First-principles data

Within DD-PBE0 on HSE06 geometries, interstitial Zr in diamond cubic Si (space group Fd-3m) (charge +1, spin 3/2, about Td symmetry, nucleus: Si with 4 Si at 2.35 to 2.36 Å, 8.06 Å from the atom with the most spin, mean of 24 alike) (remark: the isotropic part lacks core polarization) is found to have an isotropic HFCC of ²⁹Si of -2.40 MHz and an anisotropic HF interaction constant b for ²⁹Si (defined by A∥ = a + 2b) of -0.07 MHz. Within DD-PBE0 on HSE06 geometries, Cr replacing Si in β-silicon nitride (charge 0, spin 1, about Cs symmetry, nucleus: Si with 4 N at 1.73 Å, 3.04 Å from the atom with the most spin) (remark: the isotropic part lacks core polarization) is found to have an isotropic HFCC of ²⁹Si of -5.60 MHz and an anisotropic HF interaction constant b for ²⁹Si (defined by A∥ = a + 2b) of -0.85 MHz.